According to r²SCAN+rVV10, the reaction Ti-O + CH3OH → Ti-OCH3 + H-O of one molecule with one Ti-O bond in amorphous TiO2 (at one 1.93 Å bond picked for a low product, with the attacked Ti bonded to 5 O, and the leaving O to 2 Ti at an angle of 155° to the bond, with the molecule beside it, before it reacts) (remark: a learned potential made the glass; other bonds change too) has a partial charge of the attacked titanium from Bader analysis of 2.34 e, a Bader charge on the leaving O atom of -1.10 e, a Bader charge of the oxygen from the molecule of -1.20 e and an AIM charge on the hydrogen atom being transferred of 0.65 e.

At the PBE0-D3(BJ)/SMD//B3LYP-D4 level, the aqueous cleavage of the Si-N bond of Si(OH)3-NHSiH3 (a cluster model of silicon nitride) by acid hydrolysis with H3O⁺ (1 further explicit water, etchant at 1 mol/L, associative path) (remark: this method missed its lab check; the change with temperature is unreliable; with so few waters the barrier may be far off; ωB97M-V's Si-N barriers are far below those from measured etch rates) shows a lg(k/s⁻¹) per bond from Eyring theory at 80 °C and c(etchant) = 1 mol/L of 8.0 and a lg(k/s⁻¹) per bond from Eyring theory at 160 °C and c(etchant) = 1 mol/L of 7.6.

According to rev-vdW-DF2, atomic phosphorus incorporated interstitially just below the (10-11)-oriented Ru surface (1.5 P atoms/nm², most stable site 2.15 to 4.3 Å deep) (remark: metastable, as a structure with a displaced host atom lies over 1 eV lower) has a vibrational wavenumber of P in the frozen host (lowest of its three modes) of 443 1/cm, a middle of the three vibrational frequencies of P (host atoms fixed) of 470 1/cm and a highest of three vibrational eigenfrequencies with only the P atom free to move of 511 1/cm.

At the r²SCAN+rVV10 level, the reaction Si-O + H2 → Si-H + H-O of one molecule with one Si-O bond in amorphous ZrSiO4 (at one 1.65 Å bond picked as typical, with the attacked Si bonded to 4 O, and the leaving O to 1 Si and 2 Zr at angles of 98° and 139° to the bond, with the molecule beside it, before it reacts) (remark: a learned potential made the glass) shows a Si···O separation of the attacked centre and the leaving atom of 1.64 Å, a distance between the attacked Si and the attacking H of the molecule of 3.39 Å, a r(attacking H···transferred H) of 0.75 Å and an O(leaving)–H(transferred) distance of 4.64 Å.

According to r2SCAN, diffusion of Ti along the Cu(111)–Ru(0001) coincidence boundary (matched at 13:12 surface cells, rotated by 16.1°, Ru strained by -2.7% and -2.7%) (remark: this method missed its lab check; an idealized interface) has an energy of substitutional Ti above the most favourable Ti configuration there of 0.00 eV and an E(Ti_Cu + V_Cu pair) − E(most stable Ti state there) of 0.76 eV.

At the PBEsol level, the band of the C-H stretch of CH3 bonded to N (the lower in wavenumber of 2 such; 2 modes per cell) at the reacting site before the step NMe2* → MeN=CH2* + H* (earlier: NMe2 is adsorbed alone) on clean (110) surface of molybdenum (1.1 nm² cell) shows a mean bond length ⟨r⟩ of the stretching bonds of 1.121 Å.

According to r²SCAN on r²SCAN+rVV10 geometries, an unsupported 5-cation-layer HfO<sub>2</sub> (101) slab cleaved from the tetragonal P42/nmc phase (indexed on a 3.6 × 3.6 × 5.2 Å cell, with 4 × (O replaced by 2 F) on each face per 45 Å² cell) (remark: not checked against measurements; it may have no barrier to the lower form; only metastable) has an absolute vacuum-level difference between the two surfaces of 0.02 eV.

At the r²SCAN+rVV10 on rev-vdW-DF2 geometries level, an ordered monolayer of the thiol C6HF5S (R-SH → RS* + ½ H2, R = pentafluorophenyl) on (111) face of bare iridium (2.62 molecules per nm², 1 per cell) (remark: not checked against measurements) shows a substrate work function before coating of 5.65 eV.

At the HSE06 level, a Be<sub>Al</sub>-Ge<sub>Al</sub> pair in 2H-AlN (charge +1, spin 1/2, about C1 symmetry, nucleus: Al with 4 N at 1.86 to 1.90 Å, 1.88 Å from the atom with the most spin) (remark: the isotropic part lacks core polarization) shows a ²⁷Al principal hyperfine constant A<sub>ii</sub> (smallest in magnitude) of -26.2 MHz, an aluminum-27 A-tensor principal value ranked second by magnitude of -29.4 MHz and a largest-magnitude principal component of A(²⁷Al) of -30.1 MHz.

At the HSE06 on r²SCAN geometries level, an In atom (bonded to 6 O at 2.13 to 2.32 Å) in amorphous In2O3 (defect-free, quenched sample 6) (remark: such values missed their lab check, which had only other elements; a learned potential made the glass) shows a C_Q(¹¹⁵In) of 103 MHz.

At the PBEsol ΔSCF on r²SCAN+rVV10 geometries level, a surface Ta atom (bonded to 10 Ta, and to Cl of the adsorbate; 0.1 Å above the adsorbate-free surface's top heavy atom; one of 6 alike) beside reacted Cl2 (split into 2 × Cl (on Ta)) on bare Ta(110) (coverage 0.81 per nm²) (remark: other products may be lower) shows a Ta 4f7/2 core-level binding energy (CLBE, Fermi-level reference, aligned to one measured peak) of 22.04 eV and a Ta 4f7/2 core-level shift with respect to the substrate line of 0.47 eV.

According to LDA on r²SCAN+rVV10 geometries, a free-standing (001) slab of polar orthorhombic (Pca21) ZrO<sub>2</sub> with 6 cation layers (polar axis c, 1×2 cell, with 2 × (OH⁻ added on the positive face and H⁺ added on the negative face), doped with 2 Sm for Zr and 1 O vacancy per 53 Å² cell, dopants in the outermost cation layer at the polarization's positive face) (remark: not checked against measurements; includes a lasting rearrangement of the host) has a Sm solution energy with bixbyite Sm<sub>2</sub>O<sub>3</sub> as source and monoclinic ZrO<sub>2</sub> as sink of -0.464 eV per Sm.

At the HSE06 ΔSCF level, a Hf atom (bonded to 7 O at 2.04 to 2.48 Å; 4.6 Å from the defect's centre; 1.2 Å into the monoclinic HfO2 from the interface) at interstitial H (charge +1; 0.6 Å into the amorphous SiO2 from the interface) in a stack of amorphous SiO<sub>2</sub> with a monoclinic HfO<sub>2</sub>(001) overlayer (remark: atoms' shifts narrowly missed their lab check; one small model of the interface; the frozen core made Hf's shifts 21% too large in test molecules) shows a Hf 4f core-level shift relative to the mean binding energy inside the defect-free monoclinic HfO<sub>2</sub> of 0.86 eV.

According to r²SCAN-D4/SMD//B3LYP-D4, aqueous Si–N bond cleavage in Si(NH<sub>2</sub>)<sub>2</sub>F-N(SiH<sub>3</sub>)<sub>2</sub> (Si3N4 cluster model) by H2O with the assistance of NH<sub>3</sub> (3 further explicit waters, etchant at 1 mol/L, an alternative to the lowest path found, associative path) (remark: this method missed its lab check; ωB97M-V's Si-N barriers are far below those from measured etch rates) has a maximum Gibbs energy rise from the reactants or any minimum to a later transition state at 25 °C of 64.1 kJ/mol.

At the HSE06 level, a P<sub>Si</sub>-v<sub>Si</sub> pair in 4H-SiC (on the hexagonal site of Si and the quasi-cubic site of Si, net spin 3 μB at charge 0 and 2 μB at charge -1, in a metastable form at charge -1) (remark: the spin is unsure; such values missed their lab check) shows a structural relaxation energy of the q = 0 state from the atomic positions of the q = -1 state of 0.28 eV, a Huang–Rhys factor in charge state 0, starting from the geometry of charge state -1 of 4.1, a ħω_eff, charge state q = 0, along the 0/-1 configuration coordinate of 58 meV, a structural relaxation energy of the q = -1 state from the atomic positions of the q = 0 state of 0.27 eV, a Huang–Rhys factor in charge state -1, starting from the geometry of charge state 0 of 3.9 and a ħω_eff, charge state q = -1, along the 0/-1 configuration coordinate of 57 meV.

According to HSE06 on r²SCAN geometries, an O atom (bonded to 3 Ga; 3.34 Å from the defect) at interstitial H (charge -1; as a hydroxyl; nearest metals Ga at 2.4 Å, Ga at 2.5 Å, In at 2.6 Å, Ga at 2.8 Å and In at 3.2 Å) in a-InGaZnO (In:Ga:Zn = 2:3:1) (remark: such values missed their lab check; a learned potential made the glass; the structure isn't a minimum in HSE06; metals trap two of the electrons, and in HSE06 such forms are almost never as stable as charge +1) has a ¹⁷O quadrupole coupling constant (C_Q) of 6.25 MHz.

According to r²SCAN+rVV10, adsorbed BF<sub>3</sub> on a bare β-Si<sub>3</sub>N<sub>4</sub> (0001) surface (coverage 0.67 per nm², intact) (remark: the surface is metastable, as it has a lower form; at best metastable, as a reacted form is lower in r2SCAN+rVV10) has a slab deformation energy of 0.00 eV, an adsorbate preparation energy of 0.01 eV, an interaction energy of the strained adsorbate and surface in the distortion/interaction analysis of -0.43 eV, a change in nonlocal dispersion energy on adsorption of -0.17 eV, a zero-point vibrational energy difference upon adsorption of 0.02 eV and a maximum harmonic frequency of the adsorbate of 1432 1/cm.

According to BEEF-vdW on rev-vdW-DF2 geometries, an ordered monolayer of the carboxylic acid C3H6O2 (R-COOH → RCOO* + H*, R = ethyl, H* on a surface anion) on clean rutile SnO<sub>2</sub>(110) (4.66 molecules per nm², 2 per cell) (remark: this kind of calculation missed its lab check; sensitive to the slab's thickness; such changes were mostly too negative; not every molecule is bonded to the surface; protons moved, so the layer isn't quite the equation's product) has a ΔΦ (vacuum level shift, no band bending) of -2.35 eV.

At the ωB97M-V//ωB97X-D3(BJ) level, gaseous Ni(CH2CHCH2)Br shows a singlet–triplet gap (E<sub>T</sub> − E<sub>S</sub>) of 25.8 kJ/mol.

According to r2SCAN, an O vacancy with added 2 F near the interface of SiO2 on Si(001) (model 2) (5.2 Å into the amorphous SiO2 from interface 1) (remark: one site in one model; not checked against measurements) has a binding energy (positive if bound) relative to 2 separate atoms of interstitial F 5.4 Å into the amorphous SiO2 (Fermi level at the VBM of Si) of 5.53 eV, a binding energy (positive if bound) relative to 2 separate atoms of interstitial F 5.4 Å into the amorphous SiO2 (Fermi level at mid-gap of Si) of 4.77 eV and a binding energy (positive if bound) relative to 2 separate atoms of interstitial F 5.4 Å into the amorphous SiO2 (Fermi level at the CBM of Si) of 4.01 eV.

According to PBEsol + Boltzmann transport with a constant mean free path, PtYGe<sub>2</sub> in Immm (r2SCAN structure, axes a < b < c) (remark: not checked against measurements) has a transverse Lorentz-force magnetoresistance Δρ/ρ (mean over three axes, B × MFP = 100 T nm) of 3.4 %, a transverse Lorentz-force magnetoresistance Δρ/ρ (mean over three axes, B × MFP = 1000 T nm) of 75 %, a relative resistivity change from orbital motion in a longitudinal magnetic field, averaged over three axes at Bℓ = 100 T nm of 1.7 % and a relative resistivity change from orbital motion in a longitudinal magnetic field, averaged over three axes at Bℓ = 1000 T nm of 28 %.

According to HISS, an O vacancy near the interface of HfO2/SiO2 on Si0.75Ge0.25(001) strained to Si (2.6 Å into the amorphous SiO2 from interface 1, the upper (001) face of Si0.75Ge0.25 against SiO2, total charge 0, reaction: among the atoms of Si-Si + a free H atom, a step that breaks Si-H and forms Si-Si and Si-H) (remark: one path at one site in one model; not checked against measurements) has a final-state energy relative to the neutral site and a free H atom of -2.80 eV.

At the PBEsol ΔSCF on r²SCAN+rVV10 geometries level, a surface Al atom (bonded to 7 Al, and to Cl and Ta of the adsorbate; 0.3 Å above the adsorbate-free surface's top heavy atom) beside intact adsorbed TaCl5 on clean (111) surface of aluminum (coverage 0.91 per nm²) (remark: its lab check passed, but had no case like this) shows an Al 2p3/2 core-level binding energy (CLBE, Fermi-level reference, aligned to one measured peak) of 73.13 eV and an Al 2p3/2 core-level shift with respect to the substrate line of 0.49 eV.

According to r²SCAN ΔSCF on r²SCAN+rVV10 geometries, a C atom (in a molecule with no bond to the surface; bonded to 3 H and N; one of 4 alike) of intact adsorbed tetramethylethylenediamine on α-cristobalite SiO<sub>2</sub>(101) with 4.9 Q³ silanols/nm² (coverage 0.61 per nm²) (remark: not checked against measurements) has a core-level C 1s binding-energy shift (relative to C bonded to 3 H and N in gaseous tmeda) of 0.63 eV, an initial-state part of the C 1s shift (relative to C bonded to 3 H and N in gaseous tmeda) of 1.28 eV and a final-state (screening) part of the C 1s shift (relative to C bonded to 3 H and N in gaseous tmeda) of -0.65 eV.